a-In–Ga–Zn–O with cation ratio In:Ga:Zn = 3:2:1, In atom (neighbours O at 2.09, 2.12, 2.21, 2.33 and 2.45 Å; H at 1.85 Å; nearest metal Zn at 3.10 Å; 1.85 Å from the defect) at interstitial H (charge -1; as H on metal; nearest metals In at 1.9 Å, In at 1.9 Å, Zn at 2.3 Å, In at 2.7 Å and Ga at 3.3 Å) by r2SCAN (remark: such values missed their lab check, which had only other elements; a learned potential made the glass; usually not the lowest form at this charge) => ¹¹⁵In quadrupolar coupling constant C_Q -299 MHz, EFG asymmetry parameter η 0.25
β-Ga₂O₃ [C2/m], Ti-on-Ga substitution adjacent to a C-on-O substitution, charge 0, spin 1/2, on the Ga site with 6 O at a mean 2.00 Å and the O site with 3 Ga at a mean 1.87 Å, about Cs symmetry, nucleus: Ti with 1 C at 1.91 Å and 5 O at 1.92 to 2.15 Å, part of the defect, 1.91 Å from the atom with the most spin by DD-PBE0 on HSE06 geometries (remark: transition-metal guests' couplings missed their lab check; this charge is never the stable one; the orbital term is left out, and may be large) => axial component of the ⁴⁷Ti hyperfine tensor, (A∥ − a_iso)/2 2.66 MHz
SiCl₃CH₃(ads) → SiCl₂CH₃(ads) + Cl(ads) on the Co(0001) surface by RPBE//rev-vdW-DF2 (remark: further bonds break past the saddle; the reactant is unbound in this method, so this means little) => transition-state energy relative to the adsorbed reactant 0.99 eV
clean (101̄0) surface of β-Si₃N₄, surface N atom (bonded to 2 Si, and to W of the adsorbate; level with the adsorbate-free surface's top heavy atom; one of 2 alike) beside reacted WF6 (split into F4W (on N) and 2 × F (on Si)), coverage 0.76 per nm² by r2SCAN on r2SCAN+rVV10 geometries (remark: other products may be lower; less sure, as electrons probably drifted into a level that the hole pulls down) => Bader charge of N with the core hole (hole charge included) -1.57 e
interstitial O near the interface of SiO₂ on the polar faces of 4H-SiC, 0.6 Å into the amorphous SiO2 from interface 2, the C face, (000-1), of 4H-SiC against SiO2, bonded to 1 C + 2 Si at charge +2, bonded to 2 Si at charge -2 by r2SCAN (remark: one site in one model; a metastable level in HSE06; the same calculation in HSE06 missed its lab check) => 0/-1 trap level above the valence band edge of 4H-SiC 2.46 eV, -1/-2 trap level above the valence band edge of 4H-SiC 2.31 eV
one Ni adatom at the A step of Ir(111), the step with a square microfacet by transition-state theory on r2SCAN+rVV10 (remark: this method missed its lab check on barriers; functionals disagree on its spin) => hop-over (roll-over) step-descent rate per path at 25 °C 610000 s⁻¹, hop-over (roll-over) step-descent rate per path at 100 °C 1.4e+07 s⁻¹, hop-over (roll-over) step-descent rate per path at 250 °C 4.7e+08 s⁻¹, hop-over (roll-over) step-descent rate per path at 400 °C 3.3e+09 s⁻¹
Sn_W–H_ad defect pair in a free-standing trigonal-prismatic (2H) WS₂ monolayer by dielectric-dependent range-separated hybrid r2SCAN (remark: the same atoms are lower as another defect; such values missed their lab check) => ε(0/+) − Ev 0.67 eV, Ec − ε(0/+) 2.26 eV, (+1/0) charge transition level relative to the vacuum level -5.77 eV, ε(−/0) − Ev 1.51 eV, Ec − ε(−/0) 1.42 eV, (0/-1) charge transition level relative to the vacuum level -4.92 eV
diamond-cubic Ge [Fd-3m], Si on Ge's site next to interstitial H, at the measured lattice, charge 0, spin 1/2, about C3v symmetry, nucleus: Ge with 4 Ge at 2.44 to 2.45 Å, 5.91 Å from the atom with the most spin, mean of 3 alike by PBEsol on HSE06 geometries (remark: this charge is never the stable one; probably depends on the cell's size) => ∫(ρ↑ − ρ↓) dV over the atom's Voronoi cell 0.009 electrons
unpassivated silicon (100) in the p(2×2) tilted-dimer structure, C atom (in C6H18N3Ti; bonded to 3 H and N; C-N 1.44 Å; one of 5 alike) of the adsorbed product of the step Ti(NMe2)4 → Ti(NMe2)3* + NMe2*, coverage 0.85 per nm² by r2SCAN+rVV10 (remark: the product may have lower forms) => length of the shortest carbon–hydrogen bond 1.09 Å, C-H bond length (max) 1.10 Å, Δz above the uppermost heavy atom of the adsorbate-free surface 2.2 Å
α-quartz SiO₂, O interstitial adjacent to a Hf-on-Si substitution, in its lowest form at each charge by HSE06 (remark: the supercell may bias an open shell's anisotropy; not checked against measurements) => change in defect formation energy at -1.5% volumetric strain under hydrostatic deformation, charge state -1, Fermi level at the VBM 100 meV, change in defect formation energy at +1.5% volumetric strain under hydrostatic deformation, charge state -1, Fermi level at the VBM -95 meV, change in defect formation energy at -2% biaxial strain in the (001) plane for charge state -1, with the Fermi level at the VBM 252 meV, change in defect formation energy at +2% biaxial strain in the (001) plane for charge state -1, with the Fermi level at the VBM -227 meV, formation energy at -1% strain under [100] uniaxial stress relative to the unstrained crystal, charge state -1, energetically most favourable orientation, Fermi level at the valence band maximum 13 meV, formation energy at +1% strain under [100] uniaxial stress relative to the unstrained crystal, charge state -1, energetically most favourable orientation, Fermi level at the valence band maximum -95 meV
α-Al2O3 [R-3c], Cl on O's site next to Zn on Al's site, in its lowest form at each charge by r2SCAN (remark: not checked against measurements) => algebraically smallest eigenvalue of Pij, the elastic dipole tensor, in the 0 charge state (positive if the crystal expands) 17.9 eV, intermediate principal elastic dipole component, charge 0 (sign convention: positive = expansive) 25.3 eV, largest principal value of the elastic dipole tensor in charge state 0 (positive for lattice expansion) 33.6 eV
a-In–Ga–Zn–O with cation ratio In:Ga:Zn = 1:3:6, Zn atom (bonded to 4 O; 2.05 Å from the defect) at an O vacancy (charge +2; the missing O was bonded to 1 Ga and 3 Zn; nearest metals Zn at 2.0 Å, Zn at 2.0 Å, Ga at 2.2 Å, Zn at 2.8 Å and Ga at 3.0 Å) by r2SCAN (remark: such values missed their lab check; a learned potential made the glass; includes a lasting rearrangement of the glass; the sign means little, as η is near 1) => ⁶⁷Zn quadrupolar coupling constant C_Q -17.6 MHz, EFG asymmetry parameter η 0.93